First-principles data

We ran r²SCAN+rVV10 on r²SCAN geometries on interstitially incorporated La in H-containing amorphous SiOCN (11% H) (Fermi level at the middle of the band gap) (remark: not checked against measurements; the glass is a bond-switching model) and found that its most stable charge state is 1 e. We ran HSE06 on r²SCAN geometries on an O atom (bonded to 2 In and 2 Zn; 3.79 Å from the defect) at interstitial H (charge -1; as a hydroxyl; nearest metals Zn at 2.4 Å, Ga at 2.4 Å, Ga at 2.8 Å, Ga at 3.4 Å and Ga at 3.6 Å) in a-InGaZnO₄ cooled at a rate of 270 × 10¹² K/s (remark: such values missed their lab check; a learned potential made the glass; metals trap two of the electrons, and in HSE06 such forms are almost never as stable as charge +1; includes a lasting rearrangement of the glass) and found that its quadrupole coupling C_Q of ¹⁷O is -2.79 MHz. We ran LAK on r²SCAN geometries on an O atom (bonded to 1 In and 3 Zn; 3.36 Å from the defect) at interstitial H (charge -1; as H on metal; nearest metals Zn at 1.6 Å, Zn at 1.7 Å, In at 3.0 Å, Zn at 3.3 Å and In at 3.4 Å) in non-crystalline In-Zn oxide of metal composition In:Zn = 2:1 (remark: such values missed their lab check; a learned potential made the glass; usually not the lowest form at this charge) and found that its quadrupole coupling C_Q of ¹⁷O is 1.10 MHz. We ran r²SCAN on r²SCAN+rVV10 geometries on an N atom (in C11H24HfN3, which has no bond to the surface; bonded to 2 C and Hf; one of 2 alike) of reacted HfCp(NMe2)3 (turned into C11H24HfN3 (with H from the slab, with no bond to the surface)) on Ru(0001) with 1 ML of H in fcc sites (θ = 0.99 nm⁻²) (remark: other products may be lower; the hole is probably overscreened in this small cell; a charge-transfer final state, so the main line may lie higher) and found that its Bader charge of N (with the core hole, counting its charge) is -1.19 e and its adsorbate's gain of Bader electrons with the core hole (which overstates the charge transfer) is 0.58. We ran ωB97M-V//r²SCAN+rVV10 on the ligand transfer Cl* + Hhfac → hfac* + HCl, which hands hfac to a top Mg atom (originally bonded to 5 Cl) on MgCl₂(101̄4) slab (1.56 nm² supercell) (remark: r2SCAN+rVV10 missed its lab check on barriers; a higher saddle may lie on the way; a lower path may exist; the barrier may be largely the molecule's release from another site; the saddle may be that of another motion) and found that its activation barrier (from the adsorbed state) is 0.80 eV, its transition-state energy (relative to the separated reactants) is -0.09 eV, its reverse barrier (from the adsorbed products) is 0.10 eV and its overall barrier (largest rise from any state to a later one, desorption included) is 0.87 eV. When V_O near the a-HfO₂/a-In₃GaZn₂O₈ interface (distance from interface 1 into the amorphous HfO₂: 0.1 Å) is calculated with HSE (remark: one site in one model; shallow levels aren't counted; a lower structure may be missing), the stable charge across the gap of amorphous In3GaZn2O8 is 2 e. When Hᵢ in titanium aluminum carbide Ti₂AlC in P6₃/mmc (lowest-energy site, H coordinated by 1 Al and 3 Ti) is calculated with r²SCAN, the Bader charge of H is -0.92 e and the Bader volume of H is 6.8 Å³. We ran optB88-vdW//rev-vdW-DF2 on the (101̄1) face of niobium silicide NbSi₂ in P6₄22 (outer planes as cut: NbSi/Nb/NbSi/Si at depths of 0.0/0.6/1.2/1.7 Å) (remark: not checked against measurements) and found that its surface energy (at mid-range chemical potentials) is 2.55 J/m2. When the Si(NH₂)₂(OH)-NHSiH₃ + H₃PO₄ reaction in water (Si–N bond breaking, silicon nitride cluster model) (3 additional explicit water molecules, 1 M etchant, associative mechanism) is calculated with ωB97M-V/C-PCM//B3LYP-D4 (remark: this method missed its lab check), the Gibbs energy of the reactant complex relative to the separated reactants (25 °C) is -9.5 kJ/mol, the Gibbs energy of the first transition state relative to the separated reactants (Si-O forms and 3 H transfers, 25 °C) is 22.1 kJ/mol, the Gibbs energy of the first intermediate relative to the separated reactants (adduct, 25 °C) is -34.2 kJ/mol, the Gibbs energy of the second transition state relative to the separated reactants (H transfer, 25 °C) is 10.2 kJ/mol, the Gibbs energy of the second intermediate relative to the separated reactants (adduct, 25 °C) is -35.8 kJ/mol and the Gibbs energy of the third transition state relative to the separated reactants (Si-N breaks, 25 °C) is -22.5 kJ/mol. When the GeF₂ + OH dissociation channel of the isolated GeF₂(OH) molecule is calculated with CCSD(T)//ωB97X-D3(BJ) (remark: not checked against measurements), the bond dissociation energy at 0 K is 1.94 eV. When the electron-attachment-induced fragmentation of vapor-phase CH₃I into CH₃⁻ and neutral I is calculated with r²SCAN-D4//ωB97X-D3(BJ) (remark: not checked against measurements), the thermochemical threshold energy at 0 K is 2.35 eV. When the reaction O-H* + AlMe2(OiPr) → O-AlMe(OiPr)* + CH4 (AlMe2(OiPr) = isopropoxodimethylaluminium) at a full inhibitor layer of acetic acid (bound by AcOH + OH* → C2H3O2* + H2O; 3.4 per nm²) on OH-terminated amorphous SiO₂ (4.1 OH nm⁻²) (surface cell area 1.45 nm²) is calculated with HSE06-D3(BJ)//r²SCAN+rVV10 (remark: not checked against measurements; one patch of a glass that a learned potential made; the separated products may be too high; the slab has a lower form), the reaction energy (from the separated reactants to the separated products) is -2.34 eV.